First-principles data

Ga2Y3N5 (space group No. 12) was studied in SevenNet-l3i5 (machine-learned potential), where its volume equals 13.3 Å³ per atom.

Al4S2Se3Te (space group No. 6) was studied in HSE06+D3(BJ) (remark: doubtful: it includes the strain energy of another functional's geometry), where its formation energy equals -0.91 eV per atom.

C8H2Cl4O4 (space group No. 12) was studied in rVV10 (remark: without LO-TO splitting), where its highest zone-center phonon equals 2891 cm⁻¹.

Within HSE06+D3, ScTaS4 (space group P2/m) (+2.4% biaxial strain in the (100) plane) is found to have a lattice constant a of 5.861 Å, a lattice constant b of 3.616 Å, a lattice constant c of 6.347 Å, a density of 4.373 g/cm³, a mean distance to the nearest neighbour of 2.463 Å and a shortest distance from Ta to its first shell of neighbours of 2.420 Å.